| Crystal | Symmetry | Case | Method | Remark | Result |
|---|---|---|---|---|---|
| intermetallic LaRhAl11 | P-1 | neutral La antisite on the Al site (LaAl) (next to 12 Al, 1 La and 1 Rh), 26-atom simulation cell | r2SCAN meta-GGA | - | N(E) within ~0.4 eV of EF 0.399 states/eV per atom |
| tantalum tungsten vanadium carbide Ta2W2VC5 | I4/mmm | neutral W-site vacancy (v_W), relative to the pure elements, supercell of 50 atoms | r2SCAN meta-GGA | - | formation enthalpy 0.66 eV |
| niobium vanadium molybdenum boride NbVMo2B4 | Amm2 | (0 1 0) surface, film 7.9 angstroms in thickness | HISS | doubtful: it includes the strain energy of another functional's geometry | surface energy per unit area 4.48 J/m2 |
| cobalt gallium germanide Co4Ga3Ge | P4/mmm | (1 1 0) surface, film 4.0 angstroms in thickness | GGA-PBEsol | - | work function Φ 4.85 eV |